Computed values

Calculations on Ba6Au3Sb [P21/m, no. 11] with DFT-r2SCAN yield a states at the Fermi level per eV per atom of its element (Ba 5d) of 0.64, a states at the Fermi level per eV per atom of its element (Au 5d) of 0.020, a states at the Fermi level per eV per atom of its element (Sb 5s) of 0.020 and a states at the Fermi level per eV per atom of its element (Sb 5p) of 0.22.

Calculations on La8O3N4 [C2/m, no. 12] with DFT-r2SCAN yield a states at the Fermi level per eV per atom of its element (La 5d) of 0.52, a states at the Fermi level per eV per atom of its element (La 4f) of 0.075, a states at the Fermi level per eV per atom of its element (O 2p) of 0.030 and a states at the Fermi level per eV per atom of its element (N 2p) of 0.051.